ScZr (space group C2/m, #12) was studied in r2SCAN, where its absolute value of the nuclear quadrupole coupling constant of zirconium equals 23.0 MHz and its highest nuclear quadrupole resonance frequency of zirconium equals 6.39 MHz.